{"formula": "ScB3N4", "sg": "P-6m2, no. 187", "xc": "PET-OMat-S (machine-learned potential)", "remark": "doubtful: it includes the strain energy of another functional's geometry", "energy of formation [eV/atom]": 0.1}
{"formula": "ScIn2Al3N6", "sg": "P3m1, no. 156", "xc": "MACE-MPA-0 (machine-learned potential)", "volume [Å³/atom]": 13}
{"formula": "RbZn2BO3Br2", "sg": "R32, no. 155", "xc": "AM05", "energy of formation [eV/atom]": -1.8}
{"formula": "GaBi", "sg": "F-43m, no. 216", "case": "with the lattice vectors of GaSb", "xc": "PBE", "remark": "doubtful", "density of states within about 0.2 eV of the Fermi level [states/eV per atom]": 0.056}